Au2BaGe2 (space group I4/mmm, No. 139) | DFT-r2SCAN | formation energy per atom: -0.5 eV/atom
ordered Sn0.125Ge0.25Si0.625 (space group P3m1, No. 156) | DFT (LDA) | formation energy per atom: 0.1 eV/atom
BaO3Pd (space group P6322, No. 182) | SevenNet-l3i5 (machine-learned potential) | formation energy per atom: -1.3 eV/atom
Ru3Si2W (space group P4/mmm, No. 123) | TPSS | formation energy per atom: -0.5 eV/atom